## bixbyite indium oxide (Ia3̄), Ge on the In site (Ge_In), lowest-energy structure taken separately for each charge
hybrid DFT (HSE06) results
remark: not checked against measurements
lowest eigenvalue of the elastic dipole tensor in charge state +1, with the Fermi level at the VBM (positive for lattice expansion): -12.6 eV
second-largest principal value of the elastic dipole tensor Pij at q = +1 with the Fermi level at the valence band edge (positive sign for expansion): -12.6 eV
highest principal component of the elastic dipole tensor, P_max (charge state +1, Fermi level at the valence band maximum, positive for expansion of the host): -8.1 eV

## amorphous-phase InGaZnO₄, O atom (bonded to 3 In and 1 Ga; 3.07 Å from the defect) at an O vacancy (charge 0; the missing O was bonded to 1 In, 2 Ga and 1 Zn; nearest metals Ga at 1.5 Å, Ga at 1.7 Å, Zn at 2.2 Å, In at 2.4 Å and Ga at 3.5 Å)
LAK on r2SCAN geometries results
remark: such values missed their lab check; a learned potential made the glass
electric quadrupole coupling constant C_Q of the O-17 nucleus: 2.48 MHz

## hydrogenated silicon nitride glass (SiN:H, H atomic fraction 20%) represented by Si₄₄N₆₂H₂₆, reaction Si-H + H2O → Si-OH + H2 of one molecule with one Si-H bond, at one 1.48 Å bond picked as typical, with the attacked Si bonded to H at 1.48, N at 1.74, N at 1.75 and N at 1.78 Å, and the leaving H to 1 Si, with the molecule beside it, before it reacts
r2SCAN+rVV10 results
remark: the glass is a bond-switching model
net Bader charge of the silicon atom under attack: 2.97 e
q_Bader(leaving H): -0.67 e
QTAIM charge of the molecule's O atom: -1.27 e
partial charge (Bader) on the transferred H: 0.64 e

## Rh (Fm-3m), In on Rh's site at the 1/2⟨110⟩ edge dislocation, Burgers vector 1/2⟨110⟩, line along ⟨112⟩, glide plane (111), one defect per 9.3 Å of line
DFT (PBEsol) results
nearest-neighbor distance of In in the bulk: 2.72 Å
Löwdin charge of In in the bulk: -0.64 e